Simulation summary

| crystal | system | method | remark | doping-induced change in the vacuum level difference (positive polar surface minus negative polar surface) [eV] |
|---|---|---|---|---|
| Pca2_1 HfO2 (111) slab in vacuum (6 cation layers) | polar axis c, with 1 × (OH⁻ added on the positive face and H⁺ added on the negative face), doped with 1 Ti for Hf per 45 Å² cell, dopants in the middle layers | PBEsol on r2SCAN+rVV10 geometries | not checked against measurements; sensitive to the arrangement of H; its sign can depend on which middle layer the dopants took | -0.07 |